Simulation summary

With r2SCAN + T-matrix and Boltzmann transport, we obtain for Re at the Mg position (Re_Mg) in MgO (magnesium oxide) (defect conc. 1E20/cm3, q = +2, 3 unpaired e⁻, excl. free-carrier scattering) (remark: this method missed its lab check on dopants that give free carriers; the defect's scattering is probably a little low; leaves out scattering by the defect's spin or reorientation) a lattice thermal conductivity κL at 300 K including only the force-constant perturbation of the defect of 48.2 W/m·K.

With r2SCAN + T-matrix and Boltzmann transport, we obtain for a Mn interstitial (Mnᵢ) in 3C-silicon carbide (charge state +1, free-carrier scattering neglected, defect concentration 1 × 10²⁰ cm⁻³) (remark: this method missed its lab check on dopants that give free carriers; the defect's scattering is probably a little low; may not be converged in the phonon mesh) a lattice contribution to thermal conductivity at 300 K including boundary scattering with Lb = 20 nm of 29.0 W/m·K, a lattice contribution to thermal conductivity at 300 K including boundary scattering with Lb = 100 nm of 65.1 W/m·K and a lattice contribution to thermal conductivity at 300 K including boundary scattering with Lb = 1000 nm of 123 W/m·K.

Calculations on Sr at the In position (Sr_In) in InP (indium phosphide) (defects of charge -1, ignoring scattering from mobile carriers) with PBEsol (partly with r2SCAN force constants) + T-matrix and Boltzmann transport (remark: the same calculation in r2SCAN missed its lab check on dopants that give free carriers; the defect's scattering is probably a little low) yield a kL (300 K, defect conc. 1e17 cm⁻³) of 50.5 W/m·K, a lattice thermal conductivity (LTC) with 1 × 10^18 defects/cm^3 at T = 300 K of 46.5 W/m·K, a lattice thermal conductivity κl (300 K, 1e19 defects/cm³) of 33.4 W/m·K, a lattice thermal conductivity at 300 K for a defect concentration of 1 × 10²⁰ cm⁻³ of 17.0 W/m·K and a lattice thermal conductivity at 300 K for a defect concentration of 1 × 10²¹ cm⁻³ of 7.22 W/m·K.

With r2SCAN + T-matrix and Boltzmann transport, we obtain for Cd at the In position (Cd_In) in InAs (indium arsenide) (charge state -1, free-carrier scattering neglected, defect concentration 1 × 10²⁰ cm⁻³) (remark: this method missed its lab check on dopants that give free carriers; the host's gap nearly or wholly closes in this functional) a phonon thermal conductivity at 300 K with the defect's mass mismatch but unchanged force constants of 24.2 W/m·K.

With HSE06 (partly with r2SCAN force constants) + T-matrix and Boltzmann transport, we obtain for H at the N position (H_N) in cubic BN (boron nitride) [F4̄3m] (charge q = 0, with off-site relaxation of H, n_def = 1×10²⁰ cm⁻³) (remark: the same calculation in r2SCAN missed its lab check; from a small supercell, whose images affect the defect strongly; rough, as a distortion around the defect is nearly unstable) a phonon thermal conductivity at 300 K with the defect's mass mismatch but unchanged force constants of 790 W/m·K and a lattice thermal conductivity κL at 300 K including only the force-constant perturbation of the defect of 314 W/m·K.

With r2SCAN + T-matrix and Boltzmann transport, we obtain for an Al interstitial (Alᵢ) in ZnO (zinc oxide) (q = +3, without phonon-carrier scattering, orientational average) (remark: this method missed its lab check on dopants that give free carriers; the defect's scattering is probably a little low; rough, as an atom is too loosely held to be harmonic; its structure depends on the supercell's size) a kL (300 K, defect conc. 1e17 cm⁻³) of 47.9 W/m·K, a lattice thermal conductivity (LTC) with 1 × 10^18 defects/cm^3 at T = 300 K of 46.6 W/m·K, a lattice thermal conductivity κl (300 K, 1e19 defects/cm³) of 38.7 W/m·K, a lattice thermal conductivity at 300 K for a defect concentration of 1 × 10²⁰ cm⁻³ of 19.6 W/m·K and a lattice thermal conductivity at 300 K for a defect concentration of 1 × 10²¹ cm⁻³ of 6.44 W/m·K.

With r2SCAN + T-matrix and Boltzmann transport, we obtain for Mn on In's site in ZnInGaO4 [R3m] (ordered model, charge +1, 3 unpaired electrons, no free-carrier scattering, averaged over directions) (remark: this method missed its lab check on dopants that give free carriers; the defect's scattering is probably a little low; leaves out scattering by the defect's spin or reorientation; the change in the bonds probably reaches beyond the atoms calculated; the real, disordered material conducts heat much less well) a kL (300 K, defect conc. 1e17 cm⁻³) of 24.0 W/m·K, a lattice thermal conductivity (LTC) with 1 × 10^18 defects/cm^3 at T = 300 K of 23.9 W/m·K, a lattice thermal conductivity κl (300 K, 1e19 defects/cm³) of 23.7 W/m·K, a lattice thermal conductivity at 300 K for a defect concentration of 1 × 10²⁰ cm⁻³ of 21.5 W/m·K and a lattice thermal conductivity at 300 K for a defect concentration of 1 × 10²¹ cm⁻³ of 14.6 W/m·K.

Calculations on Sr at the Ga position (Sr_Ga) in monoclinic gallium oxide (octahedral Ga site, -1 charge state, free-carrier scattering neglected, directionally averaged) with PBEsol (partly with r2SCAN force constants) + T-matrix and Boltzmann transport (remark: the same calculation in r2SCAN missed its lab check on dopants that give free carriers; the defect's scattering is probably a little low) yield a kL (300 K, defect conc. 1e17 cm⁻³) of 17.0 W/m·K, a lattice thermal conductivity (LTC) with 1 × 10^18 defects/cm^3 at T = 300 K of 16.9 W/m·K, a lattice thermal conductivity κl (300 K, 1e19 defects/cm³) of 16.2 W/m·K, a lattice thermal conductivity at 300 K for a defect concentration of 1 × 10²⁰ cm⁻³ of 12.8 W/m·K and a lattice thermal conductivity at 300 K for a defect concentration of 1 × 10²¹ cm⁻³ of 6.72 W/m·K.

With r2SCAN + T-matrix and Boltzmann transport, we obtain for H at the Se position (H_Se) in ZnSe (zinc selenide) (+1 charge state, H displaced from the lattice site on relaxation, without phonon–carrier scattering) (remark: this method missed its lab check on dopants that give free carriers; the defect's scattering is probably a little low) a kL (300 K, defect conc. 1e17 cm⁻³) of 18.2 W/m·K, a lattice thermal conductivity (LTC) with 1 × 10^18 defects/cm^3 at T = 300 K of 17.9 W/m·K, a lattice thermal conductivity κl (300 K, 1e19 defects/cm³) of 16.2 W/m·K, a lattice thermal conductivity at 300 K for a defect concentration of 1 × 10²⁰ cm⁻³ of 9.85 W/m·K and a lattice thermal conductivity at 300 K for a defect concentration of 1 × 10²¹ cm⁻³ of 3.86 W/m·K.

Calculations on La on Al's site in AlSb [F-43m] (neutral, La relaxed off the site, like an interstitial beside a vacancy, 1e20 defects/cm³) with r2SCAN + T-matrix and Boltzmann transport (remark: this method missed its lab check; rough, as an atom is too loosely held to be harmonic) yield a phonon thermal conductivity at 300 K with the defect's mass mismatch but unchanged force constants of 31.2 W/m·K and a lattice thermal conductivity κL at 300 K including only the force-constant perturbation of the defect of 16.6 W/m·K.

Calculations on a F interstitial (Fᵢ) in cubic diamond (carbon) (charge state -1, free-carrier scattering neglected, defect concentration 1 × 10²⁰ cm⁻³) with HSE06 (partly with r2SCAN force constants) + T-matrix and Boltzmann transport (remark: the same calculation in r2SCAN missed its lab check on dopants that give free carriers; may not be converged in the phonon mesh; from a small supercell, whose images affect the defect strongly; rough, as an atom is too loosely held to be harmonic) yield a lattice contribution to thermal conductivity at 300 K including boundary scattering with Lb = 20 nm of 66.8 W/m·K, a lattice contribution to thermal conductivity at 300 K including boundary scattering with Lb = 100 nm of 205 W/m·K and a lattice contribution to thermal conductivity at 300 K including boundary scattering with Lb = 1000 nm of 550 W/m·K.

Calculations on Ni on Al's site in zinc-blende AlAs [F-43m] (neutral, 3 unpaired electrons) with HSE06 (partly with r2SCAN force constants) + T-matrix and Boltzmann transport (remark: the same calculation in r2SCAN missed its lab check; leaves out scattering by the defect's spin or reorientation) yield a kL (300 K, defect conc. 1e17 cm⁻³) of 99.9 W/m·K, a lattice thermal conductivity (LTC) with 1 × 10^18 defects/cm^3 at T = 300 K of 98.1 W/m·K, a lattice thermal conductivity κl (300 K, 1e19 defects/cm³) of 84.6 W/m·K, a lattice thermal conductivity at 300 K for a defect concentration of 1 × 10²⁰ cm⁻³ of 47.1 W/m·K and a lattice thermal conductivity at 300 K for a defect concentration of 1 × 10²¹ cm⁻³ of 18.2 W/m·K.